r²SCAN+rVV10 gives a short-circuited Pt(111)/Hf0.5Zr0.5O2(111)/Pt(111) capacitor with the film in the ferroelectric Pca2_1 phase (6 cation planes thick, ordered alloy, fcc Pt strained to fit the film, abrupt single-domain model, polarization counted from cubic fluorite, with 1/2 O added for each outermost cation at its top interface, polarized away from the top interface, at the interface that the polarization points toward) (remark: not checked against measurements; an electrode reconstructed) an area-normalised count of contacts from film oxygen to electrode platinum of 6.6 per nm², a length of the shortest contact between oxygen in the film and platinum in the electrode of 2.06 angstrom, a mean separation of film O and electrode Pt atoms in contact across the interface of 2.11 angstrom, an area-normalised count of contacts from film hafnium to electrode platinum of 13.3 per nm², a length of the shortest contact between hafnium in the film and platinum in the electrode of 2.85 angstrom and a mean separation of film Hf and electrode Pt atoms in contact across the interface of 3.28 angstrom.